DFT results

compound  case  method  remark  result
wurtzite GaN with Ca on 16.7% of the cation sites and Hf on 16.7% of the cation sites  (0001) film at 0% biaxial strain, one quasi-random Ga32Ca8Hf8N48 cell, lowest unconstrained path found for polarization reversal in 48 formula units  r²SCAN  not checked against measurements  ferroelectric switching barrier 77.4 meV per formula unit
Al0.75Sc0.25N (wurtzite), Ca content 8.33% and Zr content 8.33% of cation sites  stress-free, single Al28Sc12Zr4Ca4N48 special quasirandom structure, collective polarization reversal through the hexagonal-BN-like intermediate  r²SCAN  not checked against measurements  ferroelectric switching barrier 91.5 meV per formula unit; ΔE(reversed − initial), same dopant site occupancy 8.6 meV per formula unit; P_sp (half the switching charge along c) 102.3 μC/cm2
polar Pca2₁ HfO2 with cation-site fractions of 6.25% La and 6.25% Nb  (001)-oriented film at 0% epitaxial strain, biaxial, one Hf28La2Nb2O64 special quasirandom structure, uniform switching through the Pbcm phase, oxygen ions passing through the cation planes  LDA  not checked against measurements  ferroelectric switching barrier 149.1 meV per formula unit; ΔE(reversed − initial), same dopant site occupancy 1.2 meV per formula unit; P_sp (half the switching charge along c) 68.2 μC/cm2
polar orthorhombic Hf0.5Zr0.5O2 (space group 29) with cation-site Sc at 12.5% and compensating O vacancies on 3.12% of the O sublattice  (111) film, +2% biaxial strain, one Hf14Zr14Sc4O62 SQS, lowest-barrier unconstrained switching path found, 32 f.u.  r²SCAN  not checked against measurements; the polar phase is strongly distorted  ferroelectric switching barrier 9.4 meV per formula unit
polar orthorhombic (Pca21) Hf0.5Zr0.5O2 with Se on 6.25% of the anion sites  cell relaxed to zero stress, single Hf16Zr16O60Se4 SQS, lowest-energy polarization inversion path found with no imposed uniformity, 32 f.u.  HSE06 on r²SCAN+rVV10 geometries  not checked against measurements; the path passes a structure below both polar states  ferroelectric switching barrier 4.6 meV per formula unit
Sn-substituted Pca2₁ HfO2, 6.25% of cation sites  (111) thin film, in-plane biaxial strain -2%, one Hf30Sn2O64 quasirandom supercell, homogeneous ferroelectric switching with the path passing through the tetragonal polymorph  GGA-PBEsol  not checked against measurements  ferroelectric switching barrier 58.6 meV per formula unit; ΔE(reversed − initial), same dopant site occupancy -2.8 meV per formula unit; P_sp (half the switching charge along c) 57.0 μC/cm2
La-doped wurtzite ZnO with La on 4.17% of cation sites and charge-compensating vacancies on 2.08% of cation sites  cell relaxed to zero stress, single Zn45La2O48 SQS, lowest-energy polarization inversion path found with no imposed uniformity, 48 f.u.  HSE06 on r²SCAN+rVV10 geometries  not checked against measurements  ferroelectric switching barrier 42.8 meV per formula unit
polar orthorhombic HfO2 (space group 29) with cation-site Nd at 6.25% and compensating O vacancies on 1.56% of the O sublattice  (001) film, -2% biaxial strain, one Hf30Nd2O63 SQS, lowest-barrier unconstrained switching path found, 32 f.u.  LDA  not checked against measurements  ferroelectric switching barrier 30.6 meV per formula unit
polar Pca2₁ Hf0.5Zr0.5O2 with cation-site fractions of 3.12% Al and 3.12% P  cell relaxed to zero stress, single Hf15Zr15AlPO64 SQS, lowest-energy polarization inversion path found with no imposed uniformity, 32 f.u.  r²SCAN+rVV10  not checked against measurements; the saddle is unconfirmed  ferroelectric switching barrier 6.1 meV per formula unit
GaN (wurtzite), Ca content 16.7% and Zr content 16.7% of cation sites  (0001) film, -2% biaxial strain, one Ga32Ca8Zr8N48 SQS, lowest-barrier unconstrained switching path found, 48 f.u.  HSE06 on r²SCAN+rVV10 geometries  not checked against measurements  ferroelectric switching barrier 57.7 meV per formula unit
polar orthorhombic (Pca21) HfO2 with Y on 3.12% of the cation sites and H on 1.56% of the anion sites  stress-free, one quasi-random Hf31YO63H cell, uniform polarization reversal through the tetragonal structure  r²SCAN+rVV10  not checked against measurements  ferroelectric switching barrier 79.2 meV per formula unit; ΔE(reversed − initial), same dopant site occupancy 7.1 meV per formula unit; P_sp (half the switching charge along c) 52.1 μC/cm2
polar Pca2₁ Hf0.5Zr0.5O2 with cation-site fractions of 6.25% La and 6.25% Ta  (001) thin film, in-plane biaxial strain -2%, one Hf14Zr14La2Ta2O64 quasirandom supercell, homogeneous ferroelectric switching with the path passing through the tetragonal polymorph  GGA-PBEsol  not checked against measurements  ferroelectric switching barrier 37.3 meV per formula unit; ΔE(reversed − initial), same dopant site occupancy -7.7 meV per formula unit; P_sp (half the switching charge along c) 56.8 μC/cm2
Sn-substituted Pca2₁ ZrO2, 6.25% of cation sites  (001) thin film, in-plane biaxial strain 0%, one Zr30Sn2O64 quasirandom supercell, homogeneous ferroelectric switching with the path passing through the tetragonal polymorph  r²SCAN  not checked against measurements  ferroelectric switching barrier 42.9 meV per formula unit; ΔE(reversed − initial), same dopant site occupancy 1.3 meV per formula unit; P_sp (half the switching charge along c) 48.6 μC/cm2
Ce-substituted Pca2₁ HfO2, 12.5% of cation sites  (001) thin film, in-plane biaxial strain -2%, one Hf28Ce4O64 quasirandom supercell, homogeneous ferroelectric switching with the path passing through the tetragonal polymorph  r²SCAN  not checked against measurements  ferroelectric switching barrier 62.7 meV per formula unit; ΔE(reversed − initial), same dopant site occupancy 5.2 meV per formula unit; P_sp (half the switching charge along c) 52.6 μC/cm2
wurtzite GaN with Ca on 16.7% of the cation sites and Sn on 16.7% of the cation sites  stress-free, one quasi-random Ga32Ca8Sn8N48 cell, lowest unconstrained path found for polarization reversal in 48 formula units  r²SCAN  not checked against measurements  ferroelectric switching barrier 77.1 meV per formula unit
polar orthorhombic Hf0.25Zr0.75O2 (space group 29) with cation-site La at 6.25% and compensating O vacancies on 1.56% of the O sublattice  no applied stress, one quasirandom Zr23Hf7La2O63 supercell, single-domain homogeneous reversal, Pbcm-mediated, O crossing from one side of the cation planes to the other  GGA-PBEsol  not checked against measurements  ferroelectric switching barrier 130.8 meV per formula unit; ΔE(reversed − initial), same dopant site occupancy 4.8 meV per formula unit; P_sp (half the switching charge along c) 65.4 μC/cm2
polar Pca2₁ HfO2 with cation-site fractions of 6.25% La and 6.25% V  zero stress, one Hf28La2V2O64 SQS supercell, coherent switching path through the t-phase  GGA-PBEsol  not checked against measurements; the tetragonal structure is distorted  ferroelectric switching barrier 19.0 meV per formula unit; ΔE(reversed − initial), same dopant site occupancy -3.4 meV per formula unit; P_sp (half the switching charge along c) 44.3 μC/cm2
polar Pca2₁ HfO2 with cation-site fractions of 3.12% La and 3.12% P  no applied stress, Hf30LaPO64 quasirandom supercell (one configuration), homogeneous reversal via polar-spacer layer interchange  HSE06 on r²SCAN+rVV10 geometries  not checked against measurements; may be too low, as this method's own top may lie elsewhere; another path to the same state is lower  ferroelectric switching barrier 40.8 meV per formula unit
polar Pca2₁ ZrO2 with cation-site fractions of 6.25% Al and 6.25% Ta  (001) thin film, in-plane biaxial strain -2%, one Zr28Al2Ta2O64 quasirandom supercell, homogeneous ferroelectric switching with the path passing through the tetragonal polymorph  r²SCAN+rVV10  not checked against measurements  ferroelectric switching barrier 40.6 meV per formula unit; ΔE(reversed − initial), same dopant site occupancy 2.1 meV per formula unit; P_sp (half the switching charge along c) 56.5 μC/cm2
polar Pca2₁ HfO2 with cation-site fractions of 6.25% Ba and 12.5% Nb  cell relaxed to zero stress, single Hf26Nb4Ba2O64 SQS, lowest-energy polarization inversion path found with no imposed uniformity, 32 f.u.  r²SCAN  not checked against measurements; the saddle is unconfirmed  ferroelectric switching barrier 12.3 meV per formula unit
polar orthorhombic Hf0.5Zr0.5O2 (space group 29) with cation-site Sr at 3.12% and compensating O vacancies on 1.56% of the O sublattice  (001) film, 0% biaxial strain, one Zr16Hf15SrO63 SQS, lowest-barrier unconstrained switching path found, 32 f.u.  r²SCAN+rVV10  not checked against measurements  ferroelectric switching barrier 35.9 meV per formula unit
polar orthorhombic (Pca21) Hf0.25Zr0.75O2 with Sr on 3.12% of the cation sites and compensating vacancies on 1.56% of the O sites  stress-free, one quasi-random Zr24Hf7SrO63 cell, lowest unconstrained path found for polarization reversal in 32 formula units  r²SCAN  not checked against measurements  ferroelectric switching barrier 33.0 meV per formula unit
anion-substituted WZ AlN ([P] = 2.08% of anions)  lowest unconstrained ferroelectric switching pathway identified for 48 f.u., Al48PN47 supercell, zero external stress  r²SCAN  not checked against measurements  ferroelectric switching barrier 85.8 meV per formula unit
polar orthorhombic (Pca21) ZrO2 with Sc on 3.12% of the cation sites and Cl on 1.56% of the anion sites  stress-free, one quasi-random Zr31ScO63Cl cell, uniform polarization reversal with the polar and spacer layers swapping roles  GGA-PBEsol  not checked against measurements; another path to the same state is lower  ferroelectric switching barrier 94.2 meV per formula unit